- CO adsorbed on a bare GaSb(110) slab, molecularly adsorbed at 0.63 per nm²: r²SCAN+rVV10 min. d(C–Ga), adsorbate C to surface Ga 2.11 Å, maximum change in C–O bond length upon adsorption 0.004 Å
- Nb4N3 [I4/mmm, no. 139], Mn substituting for N, lowest of the nonequivalent sites, elemental-reference or zero-vacancy-energy bounds for the rich limits, equilibrium with other compounds disregarded: DFT-r2SCAN (remark: not checked against measurements) solution energy of Mn under Nb-rich conditions, relative to bulk Mn 4.07 eV, solution energy of Mn under N-rich conditions, relative to bulk Mn 6.24 eV
- Ni2Al3 [P-3m1, no. 164], free-standing (11-20) slab, 0.2 nm thick,, 1-atomic-layer slab: RPBE on rescaled r²SCAN geometries N(E_F) 0.862 states/(eV atom)
- wurtzite AlN [P63mc], C on N's site next to interstitial H, charge +1, Cs symmetry, local vibrational mode: the highest of 2, mainly a stretch of C-H: DFT-r2SCAN harmonic frequency 2972 1/cm, ω_harm (defect H → D) 2184 1/cm, harmonic frequency with ¹³C substituted for ¹²C at the defect C atom 2963 1/cm
- (Be, Zr) co-doped layered hexagonal AlN with 8.33% Be and 8.33% Zr on the cation sites, layers held flat, σ = 0, single SQS configuration, Al40Be4Zr4N48: r²SCAN+rVV10 effective coordination number of nitrogen 4.4, mean interatomic distance from N to its bonded neighbors 1.944 Å
- gas-phase abstraction Mo(PhMe)2 + H → Mo(cyclo[C(CH2)CHCHCHCHCH])(PhMe) + H2: ωB97M-V//ωB97X-D3(BJ) ratio of the Eckart tunneling-corrected to the uncorrected rate constant for the highest TS at 100 °C 4.5, ratio of the Eckart tunneling-corrected to the uncorrected rate constant for the highest TS at 200 °C 2.4, ratio of the Eckart tunneling-corrected to the uncorrected rate constant for the highest TS at 300 °C 1.8, ratio of the Eckart tunneling-corrected to the uncorrected rate constant for the highest TS at 400 °C 1.5
- zinc-blende CdTe [F-43m], Cu on Cd's site, in its lowest form at each charge: DD-r²SCAN (remark: not checked against measurements) triply degenerate eigenvalue of the elastic dipole tensor (q = -1, E_F = E_v, > 0 for dilatation of the crystal) -6.2 eV
- amorphous oxide of Ga and Zn in the atomic ratio 2:1, Zn atom (bonded to 4 O; 3.87 Å from the defect) at an O vacancy holding one H (charge -1; as H on metal; the missing O was bonded to 3 Ga; nearest metals Ga at 1.2 Å, Ga at 1.8 Å, Ga at 2.8 Å, Ga at 2.9 Å and Zn at 3.5 Å): LAK on r²SCAN geometries (remark: such values missed their lab check; a learned potential made the glass; metals trap two of the electrons) ⁶⁷Zn quadrupole coupling C_Q (eQV_zz/h) -22.8 MHz
- cubic calcium fluoride, V_Ca-mediated Ni_Ca diffusion, path: the lowest for long-range travel, charge -2: DFT-PBEsol (remark: a rival form or path lies close; not checked against measurements) activation volume for migration (positive when the barrier increases with pressure) 11.5 Å3
- WSi2 [I4/mmm], free-standing 1.14 nm thick (110) film, 5 atomic layers, with 5.6 H atoms/nm² adsorbed in an ordered layer on the top face, 300 K, current along [1-1-1]: PBEsol on rescaled r²SCAN geometries (remark: not checked against measurements) width-normalised ballistic conductance for a chemical potential shift of -0.2 eV 8.84 G₀/nm, width-normalised ballistic conductance for a chemical potential shift of -0.1 eV 8.17 G₀/nm, width-normalised ballistic conductance for a chemical potential shift of +0.1 eV 6.30 G₀/nm, width-normalised ballistic conductance for a chemical potential shift of +0.2 eV 5.97 G₀/nm
- interstitial H in amorphous In-Ga-Sn-Zn oxide (In:Ga:Sn:Zn = 2:1:1:2), mean over 3 sites with 2 Zn around the site: DFT-HSE06 (remark: a learned potential made the glass; probably too shallow; leaves out levels buried in the valence band) E_KS − E_CBM for the occupied H level, q = -1 -1.72 eV
- sapphire (alumina), C substituting for O, net spin moment: 0 μB for charge +6, 1 μB for charge +5, metastable defect configuration for charge +5: DFT-r2SCAN (remark: it has rearranged away from the named sites; one charge is never the lowest (negative U); the same atoms are lower as another defect; an unsure charge correction; such values missed their lab check) Franck–Condon energy E_FC in final charge state +6, from the ground-state geometry of initial charge state +5 1.75 eV, electron–phonon coupling strength (Huang–Rhys factor) in charge state +6, from the geometry of charge state +5 38, effective phonon energy at charge +6, +6/+5 configuration coordinate 39 meV, Franck–Condon energy E_FC in final charge state +5, from the ground-state geometry of initial charge state +6 1.84 eV, electron–phonon coupling strength (Huang–Rhys factor) in charge state +5, from the geometry of charge state +6 38, effective phonon energy at charge +5, +6/+5 configuration coordinate 43 meV